First-principles data

With PET-OMAD-S (machine-learned potential), we obtain for MnAl6 (Cmcm) (-0.75% uniaxial strain along [001]) a volume of 14.9 Å³/atom.